crystal, symmetry, system, theory, remark, result
Co4MoZr, "F-43m, #216", -, PBEsol+SOC, -, density of states within about 0.2 eV of the Fermi level 1.685 states/eV per atom
CaPd2P2, P4/mmm, -, DFT-r2SCAN, -, "density of states within about 0.2 eV of the Fermi level 0.312 states/eV per atom; Drude plasma energy (mean over directions) 4.688 eV; Drude plasma energy (in the basal plane) 4.443 eV; Drude plasma energy (along c) 5.142 eV; resistivity times mean free path, ρλ (mean over directions) 16.31 10⁻¹⁶ Ω m²; resistivity times mean free path, ρλ (in the basal plane) 18.34 10⁻¹⁶ Ω m²"
FeMn4, I4/m, on the lattice of FeNi4, DFT-HSE06, "doubtful: the cells may be in different spin or electronic states, so their differences needn't come from the stated change", density of states within about 0.2 eV of the Fermi level 0.383 states/eV per atom; spin polarisation near the Fermi level -42.36 %
HfVW, "P3m1, #156", in the unit cell of TiVW, DFT-HSE06, -, density of states within about 0.2 eV of the Fermi level 0.802 states/eV per atom; mean Fermi velocity 4.089 10⁵ m/s